First-principles data

kalininite (Cr2ZnS4) | BLYP | highest spin moment of any atom: 3.012 μ_B
SnMgO2 (P21/m), (010) surface, 5.3 Å film | GGA-PBEsol | electron affinity (EA): 3.1 eV
ordered Hf0.5Zr0.5O2 (Pc), neutral native Hf interstitial, 24-atom cell, from the pure elements | GGA-PBEsol (remark: doubtful: it includes the strain energy of another functional's geometry) | formation enthalpy: 4.0 eV
Al2InScN4 (I-4), neutral vacancy on the Sc sublattice, 32-atom cell | LDA | calculated maximum gap around the Fermi energy: 1.171 eV | calculated energy separation between the highest filled and lowest empty states: 0.000 eV
GaInSeTe (P1), Sb substituting for Te (site 1 of 2), 1 in 8 | PBE+D3(BJ) | ΔE_sub: 1.1 eV
Si (I-43m), P at a substitutional site (site 2 of 4), 2.17% P | SCAN (remark: doubtful) | total spin magnetic moment of the cell: 0.001 μ_B | highest spin moment of any atom: 0.000 μ_B
ZrSeTe (P-3m1), two-dimensional (2D) nanosheet, 2 layers | PBE+D3(BJ) | E_vac − EF: 5.0 eV
Al2GaInP4(11-20) (P3m1), 3.9 Å film | GGA-PBEsol | calculated Eg (direct): 2.113 eV